Simulation summary

TiIr₂O₇ (C2/c)
functional: r2SCAN+rVV10
average volume per atom: 10.5 Å³/atom

NaMnFe₃W₂O₁₂ (R3)
functional: r2SCAN+U
volumetric mass density: 5.56 g/cc
formation energy ΔEcp relative to the most competing phases: 113 meV/atom